Q: What does r²SCAN on HSE06 geometries give for Al on La's site next to a vacancy of O in hexagonal La2O3 (space group P-3m1) (charge -2, spin 1, on the O site with 4 La at a mean 2.39 Å, about C1 symmetry, nucleus: Al with 3 O at 1.83 to 1.86 Å, part of the defect, 3.91 Å from the atom with the most spin) (remark: the ground state is unsure; probably depends on the cell's size; the isotropic part lacks core polarization)?
A: The isotropic hyperfine parameter a for ²⁷Al is 2.38 MHz and the ²⁷Al anisotropic hyperfine constant b (A∥ = a + 2b) is -0.26 MHz.